Simulation summary

## Ta2Ti2SSe7 in P3m1
rev-vdW-DF2 results
E_form: -1.02 eV/atom

## GaNiPt4 in Cmmm, spins ferromagnetic
r2SCAN meta-GGA results
remark: doubtful: it includes the strain energy of another functional's geometry
E_form: -0.36 eV/atom

## TlGa2 in I4/mmm
SCAN results
remark: doubtful: it includes the strain energy of another functional's geometry
E_form: 0.17 eV/atom

## SnCd2SSe2 in P-3m1
r2SCAN meta-GGA results
E_form: -0.57 eV/atom

## NiPt2Zr3Si3 in Imm2
vdW-DF-cx results
remark: doubtful: it includes the strain energy of another functional's geometry
E_form: -0.95 eV/atom

## PdNbTaTe6 in Cm
rev-vdW-DF2 results
remark: doubtful: it includes the strain energy of another functional's geometry
E_form: -0.30 eV/atom

## MgPb2Sn3Te5Se in Cm
PET-MAD-S 1.6 (machine-learned potential) results
E_form: -0.49 eV/atom

## Ru7Al in P2/m
SevenNet-0 (machine-learned potential) results
E_form: -0.03 eV/atom

## V5W3Pd4 in I4mm, I4mm order with 50% unlike pairs
DFT (PBEsol) results
E_form: -0.05 eV/atom

## Ag4AuSc5 in P4/mmm
MS1 results
E_form: -0.52 eV/atom

## AuYTe2 in R-3m
PET-MAD-S 1.6 (machine-learned potential) results
E_form: -0.88 eV/atom

## Fe4CrV5 in P4/mmm
r2SCAN meta-GGA results
remark: doubtful
E_form: -0.07 eV/atom

## Sn3Si4Ge7 in R3m, R3m order with 29% unlike pairs
BLYP results
remark: doubtful: it includes the strain energy of another functional's geometry
E_form: 0.12 eV/atom

## SnCd5STeSe4 in Cm
DFT (PBEsol) results
E_form: -0.44 eV/atom

## FeCo6Ga3 in P21/m
HSE06 hybrid DFT results
remark: doubtful: it includes the strain energy of another functional's geometry
E_form: -0.22 eV/atom

## PtRu3Zr2Si2Ge in Amm2
r2SCAN meta-GGA results
E_form: -0.75 eV/atom